Simulation summary

With GGA-PBEsol, we obtain for the band of the Si-H stretch of SiH2 bonded to Cl and Ge (the lower in wavenumber of 2 such; one mode per cell) at the reacting site after the step SiH2Cl2(g) → SiH2Cl* + Cl* (at two bonded surface atoms (bare Si and bare Ge)) on otherwise H-terminated Si(110) (cell area 1.3 nm²) (remark: the product may have lower forms) a harmonic vibrational wavenumber ν̃ of 2133 cm⁻¹.
Calculations on the band of the O-H stretch of weakly hydrogen-bonded OH bonded to Si (one mode per cell) at the reacting site before the step O-HfCl3* + NH3 → O-HfCl2(NH2)* + HCl (earlier: HfCl4 binds at O-H and loses Cl as HCl) on α-cristobalite SiO2(101) with 4.9 single silanols per nm² (1.6 nm² cell) with r2SCAN+rVV10 (remark: such values missed their lab check in r2SCAN+rVV10) yield a harmonic vibrational wavenumber ν̃ of 3783 cm⁻¹ and an ω_harm (D in place of H) of 2756 cm⁻¹.